DFT results

KNbSe₂ (space group P6₃/mmc), temperature: 300 by HSE06 => lattice thermal conductivity along c at 300 K by the Boltzmann equation in HSE06 3.86 W/(m K)
beta-bismuth arsenate, temperature: 300 by HSE06 => lattice thermal conductivity along c at 300 K by the Boltzmann equation in HSE06 1.47 W/(m K)
Ag₂HgGeTe₄ (space group I-4), temperature: 300 by HSE06 => lattice thermal conductivity along c at 300 K by the Boltzmann equation in HSE06 0.76 W/(m K)
defect chalcopyrite zinc gallium telluride (space group I-4), temperature: 300 by HSE06 => lattice thermal conductivity along c at 300 K by the Boltzmann equation in HSE06 5.99 W/(m K)
Ba₃As₂P (space group P-62m), temperature: 300 by HSE06 => lattice thermal conductivity along c at 300 K by the Boltzmann equation in HSE06 2.36 W/(m K)
GaAlAsP (space group R3m), temperature: 300 by HSE06 => lattice thermal conductivity along c at 300 K by the Boltzmann equation in HSE06 39.99 W/(m K)
BeHgSi2As4 (space group I-4), temperature: 300 by HSE06 => lattice thermal conductivity along c at 300 K by the Boltzmann equation in HSE06 9.27 W/(m K)
RhSbO4 (space group Cmmm), temperature: 300 by HSE06 => lattice thermal conductivity along c at 300 K by the Boltzmann equation in HSE06 83.27 W/(m K)
ZnTe (zinc telluride), temperature: 300 by HSE06 => lattice thermal conductivity along c at 300 K by the Boltzmann equation in HSE06 17.32 W/(m K); vs observed: thermal conductivity = 0.18 W/(cm K) (cubic, 300 K)
Ba₂Hf₇O₁₆ (space group R-3), temperature: 300 by HSE06 => lattice thermal conductivity along c at 300 K by the Boltzmann equation in HSE06 5.89 W/(m K)
Al₂SnO₄F₂ (space group Pnma), temperature: 300 by HSE06 => lattice thermal conductivity along c at 300 K by the Boltzmann equation in HSE06 8.34 W/(m K)
AgMg₂InSe₄ (space group Cm), temperature: 300 by HSE06 => lattice thermal conductivity along c at 300 K by the Boltzmann equation in HSE06 1.62 W/(m K)